r2SCAN+rVV10 predicts that Fe3CoGa (R-3m) has a ρ of 8.42 g/cm3, a signed distance to the hull of all other phases (positive above) of 39 meV per atom, an atomization energy per atom of 4.70 eV/atom and a density of states at the Fermi energy of 0.60 per eV per atom.
r2SCAN gives TlPd₄As₃ (Imm2, orthorhombic) a ρ of 9.73 g/cm3, a signed distance to the hull of all other phases (positive above) of 25 meV per atom, an atomization energy per atom of 3.71 eV/atom and a density of states at the Fermi energy of 0.37 per eV per atom.
r2SCAN predicts that MgV3O8 (P1) has a ρ of 3.68 g/cm3, a signed distance to the hull of all other phases (positive above) of 57 meV per atom and an atomization energy per atom of 5.81 eV/atom. In the lab, MgV3O8 (orthorhombic) shows a density of 3.39 g/cm³ (observed).
r2SCAN predicts that MgEu₂H₆ (P-3m1, trigonal) has a ρ of 5.44 g/cm3, a signed distance to the hull of all other phases (positive above) of 7 meV per atom and an atomization energy per atom of 2.78 eV/atom.
r2SCAN predicts that Ga2Al4O9 (C2/m) has a ρ of 4.48 g/cm3, a signed distance to the hull of all other phases (positive above) of 10 meV per atom and an atomization energy per atom of 5.93 eV/atom.
r2SCAN+rVV10 gives NbRb₇As₄ (Pmn2₁, orthorhombic) a ρ of 3.87 g/cm3, a signed distance to the hull of all other phases (positive above) of -28 meV per atom and an atomization energy per atom of 2.67 eV/atom.
r2SCAN predicts that NiTb₂B₁₀ (Pbam, orthorhombic) has a ρ of 6.34 g/cm3, a signed distance to the hull of all other phases (positive above) of -30 meV per atom and a density of states at the Fermi energy of 0.15 per eV per atom.
r2SCAN predicts that BaSi₆ON₈ (Imm2, orthorhombic) has a ρ of 3.77 g/cm3, a signed distance to the hull of all other phases (positive above) of -9 meV per atom and an atomization energy per atom of 5.99 eV/atom.
r2SCAN gives BiPd₄Li₃ (I4/mmm, tetragonal) a ρ of 9.11 g/cm3, a signed distance to the hull of all other phases (positive above) of 25 meV per atom, an atomization energy per atom of 3.34 eV/atom and a density of states at the Fermi energy of 0.43 per eV per atom.
r2SCAN gives Ni₂FeB (Pnma, orthorhombic) a ρ of 8.02 g/cm3, a signed distance to the hull of all other phases (positive above) of 37 meV per atom, an atomization energy per atom of 5.24 eV/atom and a density of states at the Fermi energy of 0.53 per eV per atom.
r2SCAN predicts that Ba3AlO (Pm-3m) has a ρ of 4.61 g/cm3, an atomization energy per atom of 3.71 eV/atom and a density of states at the Fermi energy of 0.69 per eV per atom.
r2SCAN predicts that Al₃IrSc₄ (Pmmm, orthorhombic) has a ρ of 5.10 g/cm3, a signed distance to the hull of all other phases (positive above) of 41 meV per atom, an atomization energy per atom of 4.90 eV/atom and a density of states at the Fermi energy of 0.28 per eV per atom.
r2SCAN gives Ti3SnO (Cmcm) a ρ of 6.24 g/cm3, a signed distance to the hull of all other phases (positive above) of 59 meV per atom, an atomization energy per atom of 5.34 eV/atom and a density of states at the Fermi energy of 0.69 per eV per atom.
r2SCAN+U+rVV10 gives orthorhombic perovskite VScO₃ a ρ of 4.66 g/cm3 and a signed distance to the hull of all other phases (positive above) of 27 meV per atom.
r2SCAN gives BaPd2Sb2 (P4/nmm) a ρ of 8.03 g/cm3, a signed distance to the hull of all other phases (positive above) of -32 meV per atom, an atomization energy per atom of 3.93 eV/atom and a density of states at the Fermi energy of 0.51 per eV per atom.
r2SCAN gives Cs₃PSe₄ (Pnma, orthorhombic) a ρ of 4.05 g/cm3, a signed distance to the hull of all other phases (positive above) of -45 meV per atom and an atomization energy per atom of 3.04 eV/atom.